Calculated properties

[r2SCAN meta-GGA] monoclinic SrSeO₃ (space group P2₁/m): relative change in cell parameter a (%) for a relative volume change of 1% = 0.23, relative change in lattice constant b (%) for a volume expansion of 1% = 0.33, percentage change in lattice constant c for a volume change of 1% = 0.53
[r2SCAN meta-GGA] orthorhombic MoRu₃ (space group Pmm2): relative change in cell parameter a (%) for a relative volume change of 1% = 0.36, relative change in lattice constant b (%) for a volume expansion of 1% = 0.30, percentage change in lattice constant c for a volume change of 1% = 0.35
[r2SCAN meta-GGA] monoclinic La₄CuO₇ (space group C2/m): relative change in cell parameter a (%) for a relative volume change of 1% = 0.19, relative change in lattice constant b (%) for a volume expansion of 1% = 0.24, percentage change in lattice constant c for a volume change of 1% = 0.49
[r2SCAN meta-GGA] tetragonal SrAgSF (space group P4/nmm): relative change in cell parameter a (%) for a relative volume change of 1% = 0.26, percentage change in lattice constant c for a volume change of 1% = 0.47
[r2SCAN meta-GGA] rutile TiO₂ (space group P4₂/mnm): relative change in cell parameter a (%) for a relative volume change of 1% = 0.41, percentage change in lattice constant c for a volume change of 1% = 0.18
[r2SCAN meta-GGA] BaNb2O6 (space group C2221): relative change in cell parameter a (%) for a relative volume change of 1% = 0.49, relative change in lattice constant b (%) for a volume expansion of 1% = 0.21, percentage change in lattice constant c for a volume change of 1% = 0.30
[r2SCAN+rVV10] tetragonal In₂TeS₄ (space group I4/m): relative change in cell parameter a (%) for a relative volume change of 1% = 0.42, percentage change in lattice constant c for a volume change of 1% = 0.16
[r2SCAN meta-GGA] BaY2ZnO5 (space group Pnma): relative change in cell parameter a (%) for a relative volume change of 1% = 0.31, relative change in lattice constant b (%) for a volume expansion of 1% = 0.29, percentage change in lattice constant c for a volume change of 1% = 0.40
[r2SCAN meta-GGA] NdNbO4 (space group C2/c): relative change in cell parameter a (%) for a relative volume change of 1% = 0.59, relative change in lattice constant b (%) for a volume expansion of 1% = 0.46, percentage change in lattice constant c for a volume change of 1% = 0.47
[r2SCAN meta-GGA] CuGeAsSe (space group R3m): relative change in cell parameter a (%) for a relative volume change of 1% = 0.35, percentage change in lattice constant c for a volume change of 1% = 0.29
[r2SCAN meta-GGA] shandite-type Ni₃Sn₂S₂ (space group R3̄m): relative change in cell parameter a (%) for a relative volume change of 1% = 0.41, percentage change in lattice constant c for a volume change of 1% = 0.18
[r2SCAN meta-GGA] monoclinic Y₂Al₃Si₂ (space group C2/m): relative change in cell parameter a (%) for a relative volume change of 1% = 0.34, relative change in lattice constant b (%) for a volume expansion of 1% = 0.29, percentage change in lattice constant c for a volume change of 1% = 0.38